Simulation summary

Task: estimate the DFT (r2SCAN) result for cubic Li2AgSn [F-43m, no. 216].
Answer: shear modulus μ 27 GPa and Young modulus 69 GPa

Q: What does r²SCAN+rVV10 give for tetragonal ZnZr8N4 [I4/m, no. 87]?
A: The shear modulus μ is 72 GPa and the Young modulus is 186 GPa.